DFT results

Compound	Symmetry	System	Functional	Mean in-plane tensile surface stress [N/m]
CoNiAl2	P4/mmm	(102) surface, ending in CoNiAl2 over CoNiAl2	r2SCAN	2.9
Fe2Co13(-1 1 3) slab	P-1, No. 2	outermost layer Fe2Co13, subsurface Fe2Co13	r2SCAN	2.5
Ba2TaO4(1 0 3) slab	I4/mmm, No. 139	outermost layer half a plane of O, subsurface O and Ba	r2SCAN	-0.4
Mn3AuN	Pm-3m	(111) surface, ending in half a plane of N over Mn3Au	r2SCAN	0.2